Computed values

We ran PW91 on monoclinic ZrTi$_{3}$O$_{8}$ (Cm, No. 8) (under uniaxial strain of +3% in the [100] direction) and found that its E(ε) − E(0) is 3.077 meV atom⁻¹ and its applied uniaxial stress (σ > 0 for tension) is 2.483 GPa.

When tetragonal Ba$_{2}$TiSnO$_{6}$ (P4/mmm, No. 123) (-1.6% isotropic strain within the (100) plane) is calculated with PET-MAD-S 1.6 (machine-learned potential), the E(ε) − E(0) is 7.661 meV atom⁻¹ and the average in-plane normal stress (+ tensile, − compressive) is -5.859 GPa.